Simulation summary

Compound; Symmetry; Case; Theory; Result
H4Si; #15; pressure: 4 GPa; r2SCAN+D3(BJ); median of the optical transition energies 8.759 eV
BeHg2Te3; Cmc21; -; HSE06+BSE; median of the optical transition energies 3.023 eV
barium zirconium titanium oxide (BaZrTiO5); #15; -; r²SCAN; median of the optical transition energies 8.127 eV
TeSe3O8; Pm; -1% uniaxial strain along [010]; HSE06+BSE; median of the optical transition energies 6.385 eV
BaCu2Se2; Pnma; +1.5% biaxial strain in the (001) plane; r²SCAN; "median of the optical transition energies 4.256 eV; strain energy 3.218 meV per atom; mean biaxial stress (tension positive) 1.580 GPa"
Al5As4InP2; #156; -; HLE17; median of the optical transition energies 5.065 eV
scandium gallium indium nitride (ScGa2InN4); #25; -; MVS; median of the optical transition energies 6.798 eV
magnesium zinc gallium oxide (MgZnGa4O8); #38; fixed MgZnAl4O8 cell; r²SCAN; median of the optical transition energies 11.77 eV